{"compound": "SnNb3Zr3Sb", "space_group": "#146", "method": "LDA", "DOS within ~0.2 eV of E_F [states/eV per atom]": 1.376}
{"compound": "KSrFe4As4", "space_group": "C2/m", "system": "+1% uniaxial strain along [001], other dimensions held", "method": "PBEsol", "DOS within ~0.2 eV of E_F [states/eV per atom]": 0.805}
{"compound": "NbRuO4", "space_group": "Cmmm", "method": "PBE", "DOS within ~0.2 eV of E_F [states/eV per atom]": 0.569, "spin polarization near the Fermi level [%]": -44.61, "largest on-site spin moment [Bohr magnetons]": 0.796}
{"compound": "Pb2Ca", "space_group": "#194", "method": "PBEsol", "DOS within ~0.2 eV of E_F [states/eV per atom]": 0.431}
{"compound": "Ni2PdCo2Fe5", "space_group": "#123", "method": "PBE", "DOS within ~0.2 eV of E_F [states/eV per atom]": 1.078, "spin polarization near the Fermi level [%]": -73.87, "largest on-site spin moment [Bohr magnetons]": 2.908}
{"compound": "ZrNi", "space_group": "Pm-3m", "method": "PBEsol", "DOS within ~0.2 eV of E_F [states/eV per atom]": 1.127, "average Fermi velocity [10⁵ m/s]": 4.404}
{"compound": "Ni3PtSi4", "space_group": "#6", "method": "MS2", "DOS within ~0.2 eV of E_F [states/eV per atom]": 0.264}
{"compound": "Al3GaSb4", "space_group": "#25", "system": "at p = 4 GPa", "method": "PBEsol", "remark": "doubtful: the k-mesh, or the interpolation on it, may be too coarse", "DOS within ~0.2 eV of E_F [states/eV per atom]": 0.478}
{"compound": "Mo2WNb2", "space_group": "#166", "method": "PBEsol", "DOS within ~0.2 eV of E_F [states/eV per atom]": 0.527}
{"compound": "LaCu3Pt2", "space_group": "P6/mmm", "system": "+0.8% uniaxial strain along [1-100]", "method": "vdW-DF2", "DOS within ~0.2 eV of E_F [states/eV per atom]": 0.267}
{"compound": "PtHfSi4", "space_group": "#38", "system": "fixed TiPtSi4 cell", "method": "PBE", "DOS within ~0.2 eV of E_F [states/eV per atom]": 0.436}
{"compound": "Gd2AsO2", "space_group": "#139", "method": "LAK", "DOS within ~0.2 eV of E_F [states/eV per atom]": 0.165, "spin polarization near the Fermi level [%]": -2.67, "largest on-site spin moment [Bohr magnetons]": 6.709}